First-principles data

- Janus SnSSe (space group P3m1): PBE+D3(BJ) lattice constant a 3.749 Å, lattice constant c 5.898 Å, density 5.315 g/cm³, mean distance to the nearest neighbour 2.640 Å
- HfSSe (space group P3m1): PBE+D3(BJ) lattice constant a 3.655 Å, lattice constant c 29.63 Å, density 7.013 g/cm³, mean distance to the nearest neighbour 2.588 Å
- BaCaO6Ti2 (space group P4/mmm): DFT-PBE lattice constant a 3.963 Å, lattice constant c 7.909 Å, density 4.935 g/cm³, mean distance to the nearest neighbour 2.122 Å
- SSeSn2 (space group Pmm2): DFT-PBEsol lattice constant a 4.131 Å, lattice constant b 5.859 Å, lattice constant c 4.169 Å, density 5.735 g/cm³, mean distance to the nearest neighbour 2.850 Å
- AlGaInP3 (space group P3m1), -2% biaxial strain in the (0001) plane: DFT-PBEsol lattice constant a 3.873 Å, lattice constant c 9.831 Å, density 3.959 g/cm³, mean distance to the nearest neighbour 2.374 Å, shortest distance from Ga to its first shell of neighbours 2.359 Å, longest distance from Ga to its first shell of neighbours 2.368 Å
- cubic perovskite lead titanate: DFT-PBEsol lattice constant a 3.918 Å, density 8.367 g/cm³, mean distance to the nearest neighbour 2.121 Å [measured: a = 3.961 Å (cubic perovskite); PbTiO3 (P4mm): density 7.9 g/cm³ (single crystal)]
- PbS2Zn (space group R-3m): rev-vdW-DF2 lattice constant a 3.925 Å, lattice constant c 45.82 Å, density 5.487 g/cm³, mean distance to the nearest neighbour 2.509 Å, shortest distance from Pb to its first shell of neighbours 2.690 Å, longest distance from Pb to its first shell of neighbours 2.690 Å
- BaMn2O6Sr (space group P-6m2), spins ferromagnetic: DFT-PBE lattice constant a 5.648 Å, lattice constant c 4.908 Å, density 5.276 g/cm³, mean distance to the nearest neighbour 2.101 Å
- dihafnium nitride (space group P42/mnm), +1% uniaxial strain along [001]: DFT-PBE lattice constant a 5.332 Å, lattice constant c 3.287 Å, density 13.19 g/cm³, mean distance to the nearest neighbour 2.227 Å, shortest distance from N to its first shell of neighbours 2.227 Å, longest distance from N to its first shell of neighbours 2.255 Å
- Al16Co7Mn6 (space group Fm-3m): DFT-PBE lattice constant a 11.58 Å
- GeN8Si4Zr (space group Pm), +1% uniaxial strain along [001]: DFT-PBE lattice constant a 7.921 Å, lattice constant b 3.029 Å, lattice constant c 8.038 Å, density 3.813 g/cm³, mean distance to the nearest neighbour 1.775 Å, shortest distance from Ge to its first shell of neighbours 1.884 Å
- B3NiPd2 (space group Cmcm), +3% uniaxial strain along [010]: DFT-PBEsol lattice constant a 3.140 Å, lattice constant b 23.87 Å, lattice constant c 3.031 Å, density 8.890 g/cm³, mean distance to the nearest neighbour 1.999 Å, shortest distance from B to its first shell of neighbours 1.750 Å